We ran PBEsol on monoclinic ZrO2 (P21/c) in which yttrium takes 12.5% of the metal sites by successively filling neighboring metal planes normal to the polar phase's c axis and is compensated by vacancies at 3.12% of the oxygen positions (stress-free, Zr28Y4O62 cell) and found that its shortest cell edge in the pseudocubic setting is 5.173 Å, its pseudocubic lattice parameter b_pc, with a_pc ≤ b_pc ≤ c_pc is 5.229 Å and its longest edge of the pseudocubic cell is 5.327 Å. We ran LDA on neodymium-doped tetragonal HfO2 (space group P42/nmc) with Nd on 12.5% of its cation sites and compensating vacancies on 3.12% of its O sites (stress-free, one quasi-random Hf28Nd4O62 cell) (remark: not checked against measurements; the tetragonal cell is distorted, and is tetragonal only on average) and found that its shortest cell edge in the pseudocubic setting is 5.068 Å, its pseudocubic lattice parameter b_pc, with a_pc ≤ b_pc ≤ c_pc is 5.072 Å and its longest edge of the pseudocubic cell is 5.100 Å. We ran PBEsol on polar orthorhombic (Pca21) ZrO2 with Ge on 6.25% of the cation sites (clamped to the polar phase's (001) plane at -3% biaxial strain, in its own lowest orientation, one quasi-random Zr30Ge2O64 cell) (remark: not checked against measurements) and found that its shortest cell edge in the pseudocubic setting is 4.882 Å, its pseudocubic lattice parameter b_pc, with a_pc ≤ b_pc ≤ c_pc is 5.121 Å and its longest edge of the pseudocubic cell is 5.326 Å. We ran r2SCAN+rVV10 on tetragonal (P42/nmc) ZrO2 with Si on 6.25% of the cation sites (stress-free, one quasi-random Zr30Si2O64 cell) (remark: not checked against measurements) and found that its shortest cell edge in the pseudocubic setting is 5.062 Å, its pseudocubic lattice parameter b_pc, with a_pc ≤ b_pc ≤ c_pc is 5.070 Å and its longest edge of the pseudocubic cell is 5.207 Å. We ran r2SCAN+rVV10 on lanthanum- and niobium-codoped HfO2, space group Pbcn (No. 60), cation-site fractions 6.25% La and 6.25% Nb (stress-free, one quasi-random Hf28La2Nb2O64 cell) (remark: not checked against measurements) and found that its shortest cell edge in the pseudocubic setting is 4.965 Å, its pseudocubic lattice parameter b_pc, with a_pc ≤ b_pc ≤ c_pc is 5.196 Å and its longest edge of the pseudocubic cell is 5.669 Å. We ran LDA on magnesium-doped ZrO2, antipolar orthorhombic phase (Pbca), 3.12% of cation sites doped, 1.56% of oxygen sites vacant as compensation (clamped to the polar phase's (111) plane at +1% biaxial strain, in its own lowest orientation, one quasi-random Zr31MgO63 cell) (remark: not checked against measurements) and found that its shortest cell edge in the pseudocubic setting is 5.019 Å, its pseudocubic lattice parameter b_pc, with a_pc ≤ b_pc ≤ c_pc is 5.057 Å and its longest edge of the pseudocubic cell is 5.232 Å. We ran r2SCAN on antipolar orthorhombic Pbca Hf0.5Zr0.5O2 with cation fractions of 3.12% aluminum and 3.12% tantalum (stress-free, one quasi-random Hf15Zr15AlTaO64 cell) (remark: not checked against measurements) and found that its shortest cell edge in the pseudocubic setting is 5.013 Å, its pseudocubic lattice parameter b_pc, with a_pc ≤ b_pc ≤ c_pc is 5.067 Å and its longest edge of the pseudocubic cell is 5.229 Å. When tetragonal (P42/nmc) ZrO2 with uncompensated vacancies on 6.25% of the O sites (stress-free, Zr32O60 cell) is calculated with HSE06 (remark: not checked against measurements), the shortest cell edge in the pseudocubic setting is 5.062 Å, the pseudocubic lattice parameter b_pc, with a_pc ≤ b_pc ≤ c_pc is 5.062 Å and the longest edge of the pseudocubic cell is 5.174 Å. When ZrO2 in the tetragonal P42/nmc phase with 6.25% yttrium and 6.25% niobium substitution on the cation sublattice (clamped to the polar phase's (001) plane at 0% biaxial strain, in its own lowest orientation, one quasi-random Zr28Y2Nb2O64 cell) is calculated with PBEsol (remark: not checked against measurements), the shortest cell edge in the pseudocubic setting is 5.059 Å, the pseudocubic lattice parameter b_pc, with a_pc ≤ b_pc ≤ c_pc is 5.074 Å and the longest edge of the pseudocubic cell is 5.262 Å. When vacancy-containing HfO2, antipolar o-phase (Pbca), 1.56% of O lattice sites unoccupied without compensation (clamped to the polar phase's (111) plane at +2% biaxial strain, in its own lowest orientation, Hf32O63 cell) is calculated with LDA (remark: not checked against measurements), the shortest cell edge in the pseudocubic setting is 5.003 Å, the pseudocubic lattice parameter b_pc, with a_pc ≤ b_pc ≤ c_pc is 5.028 Å and the longest edge of the pseudocubic cell is 5.220 Å. When tetragonal (P42/nmc) ZrO2 with Ce on 6.25% of the cation sites (clamped to the polar phase's (001) plane at +1% biaxial strain, in its own lowest orientation, one quasi-random Zr30Ce2O64 cell) is calculated with PBEsol (remark: not checked against measurements), the shortest cell edge in the pseudocubic setting is 5.062 Å, the pseudocubic lattice parameter b_pc, with a_pc ≤ b_pc ≤ c_pc is 5.128 Å and the longest edge of the pseudocubic cell is 5.326 Å. We ran r2SCAN+rVV10 on tetragonal (P42/nmc) HfO2 with Ce on 6.25% of the cation sites (clamped to the polar phase's (111) plane at +2% biaxial strain, in its own lowest orientation, one quasi-random Hf30Ce2O64 cell) (remark: not checked against measurements; the tetragonal cell is distorted, and is tetragonal only on average) and found that its shortest cell edge in the pseudocubic setting is 5.084 Å, its pseudocubic lattice parameter b_pc, with a_pc ≤ b_pc ≤ c_pc is 5.121 Å and its longest edge of the pseudocubic cell is 5.222 Å. When lithium-doped tetragonal ZrO2 (space group P42/nmc) with Li on 6.25% of its cation sites and compensating vacancies on 4.69% of its O sites (stress-free, one quasi-random Zr30Li2O61 cell) is calculated with HSE06 (remark: not checked against measurements; the tetragonal cell is distorted, and is tetragonal only on average), the shortest cell edge in the pseudocubic setting is 5.092 Å, the pseudocubic lattice parameter b_pc, with a_pc ≤ b_pc ≤ c_pc is 5.095 Å and the longest edge of the pseudocubic cell is 5.146 Å. We ran r2SCAN+rVV10 on cobalt-doped Hf0.5Zr0.5O2, antipolar orthorhombic phase (Pbca), 3.12% of cation sites doped, 1.56% of oxygen sites vacant as compensation (stress-free, one quasi-random Zr16Hf15CoO63 cell) (remark: not checked against measurements) and found that its shortest cell edge in the pseudocubic setting is 5.009 Å, its pseudocubic lattice parameter b_pc, with a_pc ≤ b_pc ≤ c_pc is 5.076 Å and its longest edge of the pseudocubic cell is 5.234 Å. When Si-doped tetragonal HfO2 (P42/nmc) with 6.25% of the cation sites substituted (clamped to the polar phase's (111) plane at +1% biaxial strain, in its own lowest orientation, one quasi-random Hf30Si2O64 cell) is calculated with r2SCAN+rVV10 (remark: not checked against measurements; the tetragonal cell is distorted, and is tetragonal only on average), the shortest cell edge in the pseudocubic setting is 5.006 Å, the pseudocubic lattice parameter b_pc, with a_pc ≤ b_pc ≤ c_pc is 5.091 Å and the longest edge of the pseudocubic cell is 5.186 Å. When Sr-doped m-HfO2 (P21/c), 6.25 cat% Sr, with 3.12% compensating O vacancies (clamped to the polar phase's (001) plane at -2% biaxial strain, in its own lowest orientation, one quasi-random Hf30Sr2O62 cell) is calculated with r2SCAN (remark: not checked against measurements), the shortest cell edge in the pseudocubic setting is 4.935 Å, the pseudocubic lattice parameter b_pc, with a_pc ≤ b_pc ≤ c_pc is 5.168 Å and the longest edge of the pseudocubic cell is 5.404 Å.